DFT results

Na2Ti3O7 [P21/m] by r2SCAN => volumetric mass density 3.46 g/cm³, energy above the convex hull of competing phases 8 meV per atom, E_coh per atom 6.03 eV per atom; vs lab value: density = 3.507 g/cm³
Al3Fe4Mn [P4/mmm, No. 123] by r2SCAN => volumetric mass density 5.82 g/cm³, energy above the convex hull of competing phases 76 meV per atom, E_coh per atom 4.26 eV per atom, Fermi-level density of states 0.39 per eV per atom